Relaxed structures from a DFT study of Ge on C's site next to interstitial H in C (Fd-3m)

They can include metastable forms and reference structures, such as a clean host or a free molecule. Learned potentials proposed many of the starting structures, and made any amorphous part.

A periodic cell (C215GeH, charge -1), relaxed in HSE06:
217
Lattice="0 0 10.6793 0 -10.6793 0 10.6793 0 0" pbc="T T T"
C 0.441 -10.236 0.446
C 7.569 -10.235 0.448
C 9.347 -8.455 0.446
C 0.445 -6.678 0.448
C 7.567 -6.674 0.446
C 2.223 -4.902 0.444
C 5.786 -4.893 0.443
C 9.342 -4.898 0.443
C 0.438 -3.123 0.439
C 4.004 -3.115 0.443
C 7.561 -3.116 0.44
C 2.221 -1.337 0.444
C 5.785 -1.333 0.446
C 9.333 -1.338 0.442
C 4.007 -10.231 0.451
C 2.226 -8.452 0.452
C 5.791 -8.449 0.453
C 4.008 -6.666 0.454
C 3.114 -9.345 1.34
C 6.678 -9.343 1.338
C 10.232 -9.349 1.334
C 1.335 -7.568 1.339
C 4.899 -7.561 1.339
C 8.457 -7.567 1.335
C 3.115 -5.784 1.331
C 6.676 -5.785 1.333
C 10.232 -5.792 1.333
C 1.331 -4.022 1.318
C 4.895 -4.006 1.329
C 8.451 -4.009 1.33
C 3.11 -2.231 1.328
C 6.672 -2.227 1.329
C 10.226 -2.234 1.323
C 1.329 -0.451 1.331
C 4.893 -0.445 1.337
C 8.445 -0.447 1.324
C 2.222 -10.24 2.228
C 5.785 -10.232 2.224
C 9.323 -10.243 2.202
C 0.447 -8.464 2.232
C 7.567 -8.455 2.226
C 4.005 -8.449 2.225
C 2.227 -6.668 2.217
C 5.788 -6.675 2.225
C 9.346 -6.681 2.224
C 0.441 -4.904 2.217
C 4.006 -4.903 2.214
C 7.564 -4.898 2.221
C 2.218 -3.149 2.19
C 5.784 -3.118 2.216
C 9.339 -3.122 2.218
C 0.433 -1.352 2.202
C 3.999 -1.336 2.224
C 7.563 -1.338 2.212
C 1.339 -9.361 3.124
C 4.893 -9.34 3.118
C 8.456 -9.349 3.11
C 6.68 -7.565 3.114
C 10.238 -7.572 3.116
C 3.115 -7.542 3.1
C 1.332 -5.787 3.108
C 4.9 -5.783 3.109
C 8.454 -5.792 3.111
C 3.114 -4.027 3.089
C 6.672 -4.008 3.108
C 10.226 -4.021 3.105
C 1.333 -2.279 3.063
C 4.895 -2.231 3.1
C 8.444 -2.234 3.104
C 3.097 -0.451 3.12
C 10.194 -0.453 3.073
C 6.685 -0.447 3.098
C 2.185 -1.405 3.947
C 0.401 -10.296 3.959
C 3.996 -10.222 4.012
C 7.567 -10.236 4
C 9.353 -8.464 4.005
C 2.237 -8.413 3.984
C 5.792 -8.447 4.007
C 0.444 -6.671 4.002
C 4.015 -6.661 4.001
C 7.569 -6.678 4.003
C 2.224 -4.901 3.996
C 5.79 -4.899 3.998
C 9.338 -4.904 3.999
C 0.431 -3.143 3.989
C 4.001 -3.15 3.969
C 7.56 -3.123 3.996
C 9.323 -1.352 3.991
C 5.807 -1.333 3.974
C 1.108 -0.716 4.666
C 3.119 -2.278 4.839
C 10.245 -9.361 4.898
C 6.681 -9.342 4.893
C 3.164 -9.202 4.888
C 8.46 -7.568 4.893
C 1.335 -7.544 4.893
C 4.932 -7.524 4.899
C 3.118 -5.779 4.891
C 6.685 -5.781 4.893
C 10.229 -5.787 4.89
C 1.327 -4.019 4.885
C 4.9 -4.015 4.884
C 8.439 -4.022 4.889
C 10.184 -2.279 4.891
C 6.681 -2.229 4.885
C 4.927 -0.456 4.853
C 8.452 -0.451 4.887
H 1.708 -10.549 5.266
C 4.113 -1.459 5.639
C 0.389 -1.405 5.744
C 5.796 -10.23 5.786
C 9.349 -10.24 5.78
C 7.574 -8.452 5.784
C 0.426 -8.413 5.795
C 4.061 -8.379 5.785
C 2.23 -6.658 5.788
C 5.808 -6.652 5.784
C 9.338 -6.668 5.785
C 0.438 -4.901 5.782
C 4.009 -4.893 5.781
C 7.566 -4.902 5.781
C 2.218 -3.132 5.777
C 5.807 -3.137 5.78
C 9.312 -3.149 5.776
C 7.565 -1.337 5.779
C 2.303 -9.79 5.861
C 4.923 -2.255 6.65
C 4.947 -9.291 6.696
C 8.461 -9.345 6.673
C 1.33 -9.202 6.722
C 3.132 -7.522 6.691
C 6.698 -7.545 6.678
C 10.221 -7.542 6.673
C 1.333 -5.779 6.677
C 4.906 -5.771 6.676
C 8.453 -5.784 6.673
C 3.112 -4.009 6.67
C 6.686 -4.013 6.67
C 10.211 -4.027 6.673
C 1.281 -2.278 6.677
C 8.449 -2.231 6.669
C 10.241 -0.451 6.655
Ge 3.108 -0.414 6.666
C 6.681 -0.442 6.673
C 0.454 -10.222 7.554
C 7.572 -10.231 7.565
C 2.226 -8.379 7.619
C 5.823 -8.42 7.569
C 9.347 -8.449 7.564
C 0.443 -6.661 7.573
C 7.575 -6.666 7.566
C 4.016 -6.65 7.574
C 2.223 -4.893 7.567
C 5.79 -4.888 7.565
C 9.335 -4.903 7.564
C 0.411 -3.15 7.559
C 4 -3.117 7.558
C 7.564 -3.115 7.562
C 5.792 -1.328 7.562
C 9.346 -1.336 7.557
C 4.154 -10.102 7.712
C 2.081 -1.459 7.672
C 3.138 -9.291 8.505
C 6.694 -9.335 8.463
C 10.239 -9.34 8.451
C 8.46 -7.561 8.457
C 1.341 -7.524 8.49
C 4.906 -7.545 8.464
C 3.118 -5.771 8.464
C 6.679 -5.779 8.456
C 10.23 -5.783 8.458
C 1.326 -4.015 8.458
C 4.895 -3.999 8.453
C 8.451 -4.006 8.453
C 3.092 -2.255 8.481
C 6.675 -2.222 8.451
C 10.222 -2.231 8.453
C 1.295 -0.456 8.485
C 4.946 -0.417 8.504
C 8.458 -0.445 8.451
C 9.346 -10.232 9.343
C 7.575 -8.449 9.349
C 5.792 -6.665 9.35
C 9.347 -6.675 9.346
C 0.44 -4.899 9.348
C 4.007 -4.888 9.348
C 7.564 -4.893 9.344
C 5.783 -3.109 9.341
C 9.337 -3.118 9.342
C 7.567 -1.333 9.343
C 2.228 -10.23 9.354
C 5.822 -10.231 9.38
C 0.449 -8.447 9.35
C 4.011 -8.42 9.381
C 2.226 -6.652 9.367
C 2.222 -3.137 9.365
C 0.416 -1.333 9.365
C 4.004 -1.328 9.35
C 1.335 -9.342 10.239
C 8.459 -9.343 10.236
C 6.68 -7.561 10.238
C 10.235 -7.565 10.238
C 1.335 -5.781 10.243
C 4.898 -5.779 10.237
C 8.455 -5.785 10.234
C 3.111 -4.013 10.244
C 6.673 -4.003 10.231
C 10.23 -4.008 10.231
C 1.327 -2.229 10.239
C 4.893 -2.222 10.233
C 8.45 -2.227 10.23
C 3.115 -0.442 10.239
C 6.691 -0.44 10.249
C 10.22 -0.447 10.243
C 4.905 -9.335 10.252
C 3.12 -7.545 10.256
